Relaxed structures from a DFT study of these cases:
- a parallel bilayer of MoSi2N4 in AbBcBbA BcCaCcB stacking; under a vertical pressure of 1 GPa, sites lettered from the bottom, anions in capitals
- a parallel bilayer of MoSi2N4 midway between AbBcBbA BcCaCcB and AbBcBbA CaAbAaC stacking; under a vertical pressure of 1 GPa, sites lettered from the bottom, anions in capitals
- a parallel bilayer of MoSi2N4 in AbBcBbA AbBcBbA stacking; under a vertical pressure of 1 GPa, sites lettered from the bottom, anions in capitals
- a parallel bilayer of MoSi2N4 sliding from AbBcBbA BcCaCcB to AbBcBbA CaAbAaC stacking; under a vertical pressure of 1 GPa, sites lettered from the bottom, anions in capitals
- a parallel bilayer of MoSi2N4 with its upper layer shifted 1/6 of the cell's long diagonal from AbBcBbA AbBcBbA stacking; under a vertical pressure of 1 GPa, sites lettered from the bottom, anions in capitals
- a parallel bilayer of MoSi2N4 with its upper layer shifted 5/12 of the cell's long diagonal from AbBcBbA AbBcBbA stacking; under a vertical pressure of 1 GPa, sites lettered from the bottom, anions in capitals

They can include metastable forms, forms that only their symmetry keeps from distorting, and reference structures, such as a clean host or a free molecule. Many lattices were held, and may come from another functional.

A free-standing sheet (2 Mo, 8 N and 4 Si atoms), relaxed in r2SCAN+rVV10 under a vertical pressure of 1 GPa:
14
Lattice="2.5036 -1.4454 0 2.5036 1.4454 0 0 0 32" pbc="T T F"
N 0 0 7.379
Si 1.669 0 7.871
N 1.669 0 9.605
Mo 3.338 0 10.85
N 1.669 0 12.095
Si 1.669 0 13.827
N 0 0 14.32
N 0 0 17.68
Si 1.669 0 18.173
N 1.669 0 19.905
Mo 3.338 0 21.15
N 1.669 0 22.395
Si 1.669 0 24.129
N 0 0 24.621

A free-standing sheet (2 Mo, 8 N and 4 Si atoms), relaxed in r2SCAN+rVV10 with the layers' lateral shift held under a vertical pressure of 1 GPa:
14
Lattice="2.5036 -1.4454 0 2.5036 1.4454 0 0 0 32" pbc="T T F"
N 0.012 0 7.491
Si 1.681 0 7.984
N 1.675 0 9.717
Mo 3.341 0 10.962
N 1.669 0 12.207
Si 1.653 0 13.939
N 4.99 0 14.431
N 0.852 0 17.569
Si 2.519 0 18.061
N 2.504 0 19.793
Mo 4.17 0 21.038
N 2.498 0 22.283
Si 2.492 0 24.016
N 0.822 0 24.509

A free-standing sheet (2 Mo, 8 N and 4 Si atoms), relaxed in r2SCAN+rVV10 under a vertical pressure of 1 GPa:
14
Lattice="2.5036 -1.4454 0 2.5036 1.4454 0 0 0 32" pbc="T T F"
N 0 0 7.605
Si 1.669 0 8.098
N 1.669 0 9.831
Mo 3.338 0 11.076
N 1.669 0 12.321
Si 1.669 0 14.054
N 0 0 14.544
N 1.669 0 17.455
Si 3.338 0 17.947
N 3.338 0 19.679
Mo 0 0 20.924
N 3.338 0 22.169
Si 3.338 0 23.902
N 1.669 0 24.395

A free-standing sheet (2 Mo, 8 N and 4 Si atoms), relaxed in r2SCAN+rVV10 with the layers' lateral shift held under a vertical pressure of 1 GPa:
14
Lattice="2.5036 -1.4454 0 2.5036 1.4454 0 0 0 32" pbc="T T F"
N 5.003 0 7.589
Si 1.664 0 8.082
N 1.667 0 9.815
Mo 3.337 0 11.06
N 1.669 0 12.305
Si 1.676 0 14.037
N 0.007 0 14.528
N 2.08 0 17.471
Si 3.751 0 17.963
N 3.755 0 19.695
Mo 0.418 0 20.94
N 3.757 0 22.185
Si 3.76 0 23.918
N 2.091 0 24.411

A free-standing sheet (2 Mo, 8 N and 4 Si atoms), relaxed in r2SCAN+rVV10 with the layers' lateral shift held under a vertical pressure of 1 GPa:
14
Lattice="2.5036 -1.4454 0 2.5036 1.4454 0 0 0 32" pbc="T T F"
N 0 0 7.566
Si 1.669 0 8.059
N 1.669 0 9.792
Mo 3.338 0 11.037
N 1.669 0 12.282
Si 1.67 0 14.015
N 0.001 0 14.506
N 2.504 0 17.494
Si 4.174 0 17.985
N 4.172 0 19.718
Mo 0.834 0 20.963
N 4.172 0 22.208
Si 4.172 0 23.941
N 2.503 0 24.434

A free-standing sheet (2 Mo, 8 N and 4 Si atoms), relaxed in rev-vdW-DF2 under a vertical pressure of 1 GPa:
14
Lattice="2.5144 -1.4517 0 2.5144 1.4517 0 0 0 32" pbc="T T F"
N 0 0 7.351
Si 1.676 0 7.851
N 1.676 0 9.594
Mo 3.353 0 10.838
N 1.676 0 12.083
Si 1.676 0 13.826
N 0 0 14.326
N 0 0 17.674
Si 1.676 0 18.174
N 1.676 0 19.917
Mo 3.353 0 21.162
N 1.676 0 22.406
Si 1.676 0 24.149
N 0 0 24.649

A free-standing sheet (2 Mo, 8 N and 4 Si atoms), relaxed in rev-vdW-DF2 with the layers' lateral shift held under a vertical pressure of 1 GPa:
14
Lattice="2.5144 -1.4517 0 2.5144 1.4517 0 0 0 32" pbc="T T F"
N 0.012 0 7.457
Si 1.688 0 7.956
N 1.682 0 9.7
Mo 3.356 0 10.944
N 1.677 0 12.188
Si 1.661 0 13.931
N 5.012 0 14.431
N 0.855 0 17.569
Si 2.529 0 18.069
N 2.514 0 19.812
Mo 4.188 0 21.056
N 2.509 0 22.301
Si 2.503 0 24.044
N 0.826 0 24.543

A free-standing sheet (2 Mo, 8 N and 4 Si atoms), relaxed in rev-vdW-DF2 under a vertical pressure of 1 GPa:
14
Lattice="2.5144 -1.4517 0 2.5144 1.4517 0 0 0 32" pbc="T T F"
N 0 0 7.576
Si 1.676 0 8.075
N 1.676 0 9.818
Mo 3.353 0 11.063
N 1.676 0 12.307
Si 1.676 0 14.05
N 0 0 14.549
N 1.676 0 17.45
Si 3.353 0 17.95
N 3.353 0 19.693
Mo 0 0 20.937
N 3.353 0 22.182
Si 3.353 0 23.925
N 1.676 0 24.425

A free-standing sheet (2 Mo, 8 N and 4 Si atoms), relaxed in rev-vdW-DF2 with the layers' lateral shift held under a vertical pressure of 1 GPa:
14
Lattice="2.5144 -1.4517 0 2.5144 1.4517 0 0 0 32" pbc="T T F"
N 5.024 0 7.555
Si 1.672 0 8.055
N 1.674 0 9.798
Mo 3.351 0 11.042
N 1.676 0 12.287
Si 1.683 0 14.03
N 0.007 0 14.529
N 2.09 0 17.471
Si 3.767 0 17.97
N 3.771 0 19.713
Mo 0.42 0 20.958
N 3.773 0 22.202
Si 3.776 0 23.946
N 2.099 0 24.445

A free-standing sheet (2 Mo, 8 N and 4 Si atoms), relaxed in rev-vdW-DF2 with the layers' lateral shift held under a vertical pressure of 1 GPa:
14
Lattice="2.5144 -1.4517 0 2.5144 1.4517 0 0 0 32" pbc="T T F"
N 0 0 7.538
Si 1.676 0 8.037
N 1.676 0 9.78
Mo 3.352 0 11.025
N 1.676 0 12.269
Si 1.678 0 14.012
N 0.001 0 14.512
N 2.515 0 17.488
Si 4.192 0 17.988
N 4.19 0 19.731
Mo 0.838 0 20.975
N 4.19 0 22.22
Si 4.19 0 23.963
N 2.514 0 24.462

A free-standing sheet (2 Mo, 8 N and 4 Si atoms), relaxed in optB86b-vdW under a vertical pressure of 1 GPa:
14
Lattice="2.5139 -1.4514 0 2.5139 1.4514 0 0 0 32" pbc="T T F"
N 0 0 7.35
Si 1.676 0 7.852
N 1.676 0 9.595
Mo 3.352 0 10.84
N 1.676 0 12.084
Si 1.676 0 13.828
N 0 0 14.331
N 0 0 17.669
Si 1.676 0 18.172
N 1.676 0 19.916
Mo 3.352 0 21.16
N 1.676 0 22.405
Si 1.676 0 24.148
N 0 0 24.65

A free-standing sheet (2 Mo, 8 N and 4 Si atoms), relaxed in optB86b-vdW with the layers' lateral shift held under a vertical pressure of 1 GPa:
14
Lattice="2.5139 -1.4514 0 2.5139 1.4514 0 0 0 32" pbc="T T F"
N 0.012 0 7.454
Si 1.688 0 7.956
N 1.681 0 9.7
Mo 3.355 0 10.944
N 1.676 0 12.189
Si 1.66 0 13.932
N 5.01 0 14.435
N 0.855 0 17.565
Si 2.529 0 18.068
N 2.514 0 19.811
Mo 4.187 0 21.056
N 2.509 0 22.3
Si 2.502 0 24.044
N 0.826 0 24.546

A free-standing sheet (2 Mo, 8 N and 4 Si atoms), relaxed in optB86b-vdW under a vertical pressure of 1 GPa:
14
Lattice="2.5139 -1.4514 0 2.5139 1.4514 0 0 0 32" pbc="T T F"
N 0 0 7.572
Si 1.676 0 8.074
N 1.676 0 9.818
Mo 3.352 0 11.062
N 1.676 0 12.307
Si 1.676 0 14.05
N 0 0 14.551
N 1.676 0 17.448
Si 3.352 0 17.95
N 3.352 0 19.694
Mo 0 0 20.938
N 3.352 0 22.182
Si 3.352 0 23.926
N 1.676 0 24.428

A free-standing sheet (2 Mo, 8 N and 4 Si atoms), relaxed in optB86b-vdW with the layers' lateral shift held under a vertical pressure of 1 GPa:
14
Lattice="2.5139 -1.4514 0 2.5139 1.4514 0 0 0 32" pbc="T T F"
N 5.023 0 7.552
Si 1.671 0 8.054
N 1.674 0 9.798
Mo 3.35 0 11.042
N 1.676 0 12.287
Si 1.683 0 14.03
N 0.007 0 14.532
N 2.089 0 17.468
Si 3.766 0 17.97
N 3.771 0 19.714
Mo 0.42 0 20.958
N 3.773 0 22.202
Si 3.775 0 23.946
N 2.099 0 24.448

A free-standing sheet (2 Mo, 8 N and 4 Si atoms), relaxed in optB86b-vdW with the layers' lateral shift held under a vertical pressure of 1 GPa:
14
Lattice="2.5139 -1.4514 0 2.5139 1.4514 0 0 0 32" pbc="T T F"
N 0 0 7.534
Si 1.676 0 8.036
N 1.676 0 9.78
Mo 3.351 0 11.024
N 1.676 0 12.269
Si 1.677 0 14.012
N 0.001 0 14.515
N 2.515 0 17.485
Si 4.191 0 17.988
N 4.189 0 19.731
Mo 0.838 0 20.976
N 4.189 0 22.22
Si 4.189 0 23.964
N 2.514 0 24.466

A free-standing sheet (2 Mo, 8 N and 4 Si atoms), relaxed in LDA under a vertical pressure of 1 GPa:
14
Lattice="2.4929 -1.4392 0 2.4929 1.4392 0 0 0 32" pbc="T T F"
N 0 0 7.395
Si 1.662 0 7.888
N 1.662 0 9.619
Mo 3.324 0 10.849
N 1.662 0 12.078
Si 1.662 0 13.809
N 0 0 14.303
N 0 0 17.697
Si 1.662 0 18.191
N 1.662 0 19.922
Mo 3.324 0 21.151
N 1.662 0 22.381
Si 1.662 0 24.112
N 0 0 24.605

A free-standing sheet (2 Mo, 8 N and 4 Si atoms), relaxed in LDA with the layers' lateral shift held under a vertical pressure of 1 GPa:
14
Lattice="2.4929 -1.4392 0 2.4929 1.4392 0 0 0 32" pbc="T T F"
N 0.01 0 7.512
Si 1.672 0 8.005
N 1.666 0 9.736
Mo 3.326 0 10.966
N 1.662 0 12.195
Si 1.649 0 13.926
N 4.972 0 14.419
N 0.844 0 17.58
Si 2.505 0 18.074
N 2.493 0 19.805
Mo 4.152 0 21.034
N 2.489 0 22.264
Si 2.483 0 23.995
N 0.821 0 24.488

A free-standing sheet (2 Mo, 8 N and 4 Si atoms), relaxed in LDA under a vertical pressure of 1 GPa:
14
Lattice="2.4929 -1.4392 0 2.4929 1.4392 0 0 0 32" pbc="T T F"
N 0 0 7.653
Si 1.662 0 8.146
N 1.662 0 9.877
Mo 3.324 0 11.107
N 1.662 0 12.336
Si 1.662 0 14.067
N 0 0 14.559
N 1.662 0 17.44
Si 3.324 0 17.933
N 3.324 0 19.664
Mo 0 0 20.894
N 3.324 0 22.123
Si 3.324 0 23.854
N 1.662 0 24.347

A free-standing sheet (2 Mo, 8 N and 4 Si atoms), relaxed in LDA with the layers' lateral shift held under a vertical pressure of 1 GPa:
14
Lattice="2.4929 -1.4392 0 2.4929 1.4392 0 0 0 32" pbc="T T F"
N 4.981 0 7.63
Si 1.658 0 8.123
N 1.66 0 9.854
Mo 3.322 0 11.083
N 1.661 0 12.312
Si 1.668 0 14.043
N 0.006 0 14.535
N 2.072 0 17.464
Si 3.735 0 17.957
N 3.739 0 19.688
Mo 0.416 0 20.917
N 3.741 0 22.147
Si 3.743 0 23.878
N 2.081 0 24.37

A free-standing sheet (2 Mo, 8 N and 4 Si atoms), relaxed in LDA with the layers' lateral shift held under a vertical pressure of 1 GPa:
14
Lattice="2.4929 -1.4392 0 2.4929 1.4392 0 0 0 32" pbc="T T F"
N 0 0 7.608
Si 1.662 0 8.101
N 1.662 0 9.832
Mo 3.323 0 11.061
N 1.661 0 12.291
Si 1.663 0 14.022
N 0.001 0 14.514
N 2.493 0 17.486
Si 4.156 0 17.978
N 4.154 0 19.709
Mo 0.831 0 20.939
N 4.154 0 22.168
Si 4.154 0 23.899
N 2.493 0 24.392

A free-standing sheet (2 Mo, 8 N and 4 Si atoms), relaxed in r2SCAN+rVV10 with the layers' lateral shift held under a vertical pressure of 1 GPa:
14
Lattice="2.5036 -1.4454 0 2.5036 1.4454 0 0 0 32" pbc="T T F"
N 2.503 1.434 7.545
Si 1.669 -0.011 8.037
N 1.669 -0.005 9.77
Mo 3.338 -0.003 11.015
N 1.669 -0.001 12.26
Si 1.67 0.015 13.993
N 2.504 -1.429 14.485
N 2.504 0.345 17.515
Si 4.174 0.347 18.007
N 4.172 0.362 19.74
Mo 0.834 0.364 20.985
N 4.172 0.366 22.23
Si 4.172 0.373 23.963
N 2.503 0.373 24.455
